Simulation summary

DFT-r2SCAN predicts that Cs2MgI3Br [Immm] has an electron band mass of 0.43 mₑ.

DFT (LDA) gives Ba₄TeO₃ [Pm3̄m] an electron band mass of 0.44 mₑ.

DFT-PBEsol gives GaVO₄ [C2/m] (remark: doubtful) an electron band mass of 1.71 mₑ.

DFT-PBEsol predicts that SrCoO₆Cl [P312] (remark: doubtful) has an electron band mass of 1.82 mₑ.

DFT-PBEsol predicts that Mg6Se2TeS3 [P1] has an electron band mass of 0.21 mₑ.

DFT-PBEsol predicts that TlZnInCl₆ [P312] has an electron band mass of 0.67 mₑ.

rev-vdW-DF2 predicts that CaBiS₂Br [C2/m] has an electron band mass of 0.38 mₑ.

DFT-r2SCAN predicts that MgBe₇S₅Se₃ [P3m1] has an electron band mass of 0.51 mₑ.